Simulation summary

formula & space group & case & method & remark & ⁹¹Zr isotropic hyperfine coupling constant [MHz] \\
\hline
monoclinic ZrO2 & P21/c & chlorine–fluorine complex (Cl_{O}–F_{i}), charge -1, spin 1/2, on the O site with 3 Zr at a mean 2.09 Å, about C1 symmetry, nucleus: Zr with 7 O at 2.06 to 2.28 Å, 3.16 Å from the atom with the most spin & HSE06 & hardly checked against measurements for such a metal; much of the isotropic part may be the PAW potential's error; the isotropic part is numerically unsure by about 3 MHz; the orbital term is left out, and may be large; the isotropic part lacks core polarization & 24.5 \\